DFT results

- In4AlP3Sb2 [Imm2], constrained to the In4AlAs3Sb2 lattice: DFT (r2SCAN) (remark: without LO-TO splitting) highest-frequency Γ mode without LO–TO splitting 344 1/cm